Calculated properties

According to DFT-PBEsol, Nb on Hf's site in a stack of monoclinic HfO2(010) between TiN(001) electrodes (3.1 Å from the electrode's outer plane at interface 1, in the monoclinic HfO2, at a site bonded to 7 O, 9.4×10¹³ per cm²) (remark: one site in one model; includes another atom's leaving its site; includes a wider rearrangement of the stack; another form of the defect shifts it differently; only its sign was checked against measurements) has a change in n-type Schottky barrier height, ΔSBH_n (positive with rising EWF) of 0.08 eV.